Computed values

Compound & Symmetry & Method & Remark & Formation energy [eV per atom] \\
\hline
Co2PtPd2Si5 & P4mm & PBEsol & - & -0.39 \\
rhombohedral ScLaO$_3$ & No. 155 & r2SCAN & doubtful: it includes the strain energy of another functional's geometry & -3.70 \\